Calculated properties

O at the Σ5 symmetric tilt GB in bcc W with boundary plane (310) and tilt axis [001], interstitial, 1.26 solute atoms per nm² by r2SCAN + Landauer transport (remark: this method missed its lab check on pure metals' clean boundaries; may not be converged) → increase in resistance-area product over the clean boundary 0.21 fΩ m², resistance–area product (RA) 1.35 fΩ m², R̄ 54.0 %, Landauer G/A 0.4010 ×10¹⁵ S/m²
GaN (gallium nitride), Mn$_{Ga}$-N$_{i}$, charge 0, spin 5/2, about C1 symmetry, nucleus: N with 1 N at 1.30 Å, 2 Ga at 1.96 to 1.98 Å and 1 Mn at 2.01 Å, part of the defect, 2.01 Å from the atom with the most spin by DFT-HSE06 (remark: a state with opposed spins is lower; not HSE06's ground state) → isotropic ¹⁴N hfcc 0.16 MHz, ¹⁴N anisotropic hyperfine constant b (A∥ = a + 2b) 2.95 MHz, C$_Q$(¹⁴N) -1.90 MHz, η$_{EFG}$ 0.79, ∫(ρ↑ − ρ↓) dV over the atom's Voronoi cell 0.123 electrons, s-orbital spin population in the atom's PAW sphere 0.001 electrons
aqueous cleavage of the Si-H bond of SiH(NH2)2-H (a cluster model of hydrogen-rich nitride or polysilazane) by water, 3 further explicit waters, in pure water, associative path by ωB97M-V/SMD//B3LYP-D4 (remark: this method missed its lab check; another path, with a much lower barrier, may be taken instead) → gas-phase electronic contribution to ΔG‡ at 25 °C 45.5 kJ/mol, continuum solvation contribution to ΔG‡ at 25 °C -16.8 kJ/mol, vibrational zero-point term in the activation Gibbs energy at T = 25 °C 1.9 kJ/mol, thermal enthalpy term in the activation free energy at 25 °C -1.8 kJ/mol, entropy term (-TΔS) of the free energy barrier at 25 °C 42.4 kJ/mol
N on O's site near the interface of amorphous Al2O3 on amorphous InGaZn4O7, 0.3 Å into the amorphous Al2O3 from interface 1 by DFT-HSE06 (remark: one site in one model; a metastable level; includes a wider rearrangement of the stack; this method missed its lab check) → ε(+4/+3) − E$_{VBM}$, a-InGaZn$_4$O$_7$ 1.53 eV, ε(+1/0) − E$_{VBM}$, a-InGaZn$_4$O$_7$ 1.28 eV, ε(0/-1) − E$_{VBM}$, a-InGaZn$_4$O$_7$ 1.22 eV
rutile (TiO$_2$), Co$_{Ti}$, net spin 1 μB at charge 0 and 2 μB at charge -1, in a metastable form at charge -1 by DFT-HSE06 (remark: the same atoms are lower as another defect; a lower electronic state was found; depends on the cell's size; from an extrapolated curve; such barriers missed their lab check, and real ones can be far lower) → classical barrier to electron trapping by the defect in charge state 0, from configuration-coordinate curves 0.68 eV
Ru(acac)2(CO)$_2$* → Ru(acac)(CO)$_2$* + acac* on Ru(0001) with 5.0 CH$_3$ nm⁻² preadsorbed, 1.59 nm² cell, acac: acetylacetonate by rev-vdW-DF2 (remark: this method missed its lab check on clean surfaces' barriers; the clean surface's value is doubtful) → coverage-induced shift of the transition-state energy from its clean-surface value, both relative to the gas phase 2.07 eV
the reaction Co(tmeda)Cl2* + Si* → Co(tmeda)Cl* + SiCl* on Si-terminated CoSi2(111), tmeda: tetramethylethylenediamine by r2SCAN+rVV10//rev-vdW-DF2 (remark: the same calculation in rev-vdW-DF2 missed its lab check; the barrier may be too low, as DFT didn't follow the whole path; a lower minimum lies just before the saddle) → activation barrier with respect to the separately adsorbed reactants 0.47 eV
bilayer of HfSSe (S-Hf-Se from the bottom) on HfSSe (Se-Hf-S from the bottom) midway between AcB CaB and AcB AbC stacking, sites lettered from the bottom, anions in capitals by optB86b-vdW (remark: not checked against measurements; sensitive to the choice of valence shells) → energy relative to AcB CaB stacking 11.98 meV per unit cell, interlayer distance between facing atomic planes 3.112 angstrom
interstitial Mn in amorphous HfSiO$_4$, charge +1, Fermi level at mid-gap, mean over cells' lowest sites by r2SCAN+rVV10 on r2SCAN geometries (remark: not checked against measurements; a learned potential made the glass; charge or spin leaves the guest in some cells) → dissolution energy relative to bulk Mn 0.14 eV, E$_{sol}$ vs. isolated Mn atom -3.31 eV
scission of the Si-N bond of Si(NHSiH$_3$)$_2$(OH)-NHSiH$_3$ (a Si3N4 model cluster) by OH⁻ in aqueous solution, 3 further explicit waters, etchant at 1 mol/L, associative path by PBE0-D3(BJ)/SMD//B3LYP-D4 (remark: this method missed its lab check; ωB97M-V's Si-N barriers are far below those from measured etch rates) → log10 of the Eyring rate constant per bond (s⁻¹) at 25 °C and 1 M etchant 1.6
hydroxylated α-quartz SiO$_2$(0001) (9.7 geminal silanols/nm²), ordered monolayer of the silanetriol C11H27NO3Si (O-H* + R-Si(OH)3 → O-Si(OH)2R* + H2O, R = 11-aminoundecyl), 3.25 molecules per nm², 2 per cell by rev-vdW-DF2 (remark: this kind of calculation missed its lab check; such changes were mostly too negative; the silanes aren't cross-linked) → coating-induced vacuum level shift without band bending 0.35 eV
clean AlN(10$\bar{1}$0) slab, Si atom (in SiH3; bonded to 3 H, and to N of the surface) of the adsorbed product of the step SiH3(NiPr2) → SiH3* + NiPr2*, coverage 1.08 per nm² by PBEsol ΔSCF on r2SCAN+rVV10 geometries (remark: its lab check passed, but had no case like this; the product may have lower forms) → Si 2p3/2 binding energy (referenced to the vacuum level of the adsorbate-free surface, calibrated to one measured line) 106.18 eV
borophosphosilicate glass with three B and two P to 14 Si (modelled as Si28B6P4O75), reaction Si-O + HCl → Si-Cl + H-O of one molecule with one Si-O bond, at one 1.61 Å bond picked for a low transition state, with the attacked Si bonded to 4 O, and the leaving O to 2 Si at an angle of 140° to the bond, at the transition state by r2SCAN+rVV10 (remark: the glass is a bond-switching model; the highest of 2 saddles; the attacked bond doesn't fully break) → QTAIM charge of the attacked Si center 3.26 e, atoms-in-molecules (AIM) net charge of the leaving oxygen -1.54 e, AIM charge on the chlorine atom from the reactant molecule -0.72 e, Bader charge of the transferred hydrogen 0.70 e
cubic In$_2$O$_3$, Ga$_{In}$-O$_{i}$, charge +1, spin 1/2, on the In site with 6 O at a mean 2.19 Å, about C1 symmetry, nucleus: O with 3 In at 2.11 to 2.26 Å and 1 Ga at 2.21 Å, 2.61 Å from the atom with the most spin by DFT-HSE06 → ¹⁷O HFC principal value A$_{ii}$ (lowest in magnitude) 2.21 MHz, ¹⁷O A-tensor eigenvalue of intermediate magnitude 2.89 MHz, ¹⁷O principal hyperfine coupling constant (largest in magnitude) -10.1 MHz, core spin-polarisation contribution to A$_{iso}$(¹⁷O) 3.02 MHz
MgO (magnesium oxide), B$_{Mg}$-v$_{Mg}$, charge 0, spin 1/2, about Cs symmetry, nucleus: Mg with 6 O at 2.03 to 2.14 Å, 2.14 Å from the atom with the most spin, mean of 2 alike, the higher in isotropic coupling's size of 2 such by r2SCAN on HSE06 geometries (remark: HSE06, which gave the structure, may spread the hole too far; the isotropic part lacks core polarization) → ²⁵Mg isotropic hyperfine coupling constant 2.13 MHz, ²⁵Mg axial hyperfine parameter b (A∥ = a + 2b) -0.13 MHz
zinc-blende GaAs in F-43m, Os on Ga's site, net spin 1 μB at charge 0 and 2 μB at charge -1 by DFT-r2SCAN (remark: the spin is unsure; one charge would lose its carrier to a band; from an extrapolated curve; such barriers missed their lab check, and real ones can be far lower) → classical hole capture barrier at charge -1 from the configuration coordinate diagram 1.62 eV